{"formula": "N site occupied by O in a stack of amorphous HfO2 between two TiN(001) contacts with an extra 5.2 O per nm²", "case": "4.3 Å inside the electrode from interface 1, at a site bonded to 6 Ti, 8.6×10¹³ per cm²", "xc": "hybrid DFT (HSE06)", "remark": "one site in one model; not checked against measurements", "formation energy at the electrode's Fermi level (against O2 molecules and N2 molecules) [eV]": -1.49}